DFT results

Cr₄S₈Sn (F4̄3m, cubic)
functional: r2SCAN+U
remark: the magnetic order is undecided
magnetic moment: 0.92 μB/atom

scandium chromite (R3c, rhombohedral)
functional: DFT (r2SCAN)
magnetic moment: 0.00 μB/atom

AgIn3Sb2Te2 (P-4m2)
functional: DFT (r2SCAN)
magnetic moment: 0.00 μB/atom

Hf₃Si₂ (P4/mbm, tetragonal)
functional: DFT (r2SCAN)
magnetic moment: 0.00 μB/atom

Ta₄W (I4/m, tetragonal)
functional: DFT (PBEsol)
magnetic moment: 0.00 μB/atom

Mg₂O₄Zr (C2/m, monoclinic)
functional: r2SCANh
magnetic moment: 0.00 μB/atom

FeNbTe3 (P21/m)
functional: r2SCAN+rVV10
magnetic moment: 0.00 μB/atom

LiMgBN2 (I-4m2)
functional: r2SCANh
magnetic moment: 0.00 μB/atom

Cd₃O₇Ti₂ (Cmc2₁, orthorhombic)
functional: hybrid DFT (HSE06)
magnetic moment: 0.00 μB/atom

Sr8Bi5As (I-4)
functional: DFT (r2SCAN)
magnetic moment: 0.00 μB/atom

LiNiTiO4 (Imma)
functional: r2SCAN+U
magnetic moment: 0.14 μB/atom

Al₂BaTe₄ (P4/nbm, tetragonal)
functional: r2SCAN+rVV10
magnetic moment: 0.00 μB/atom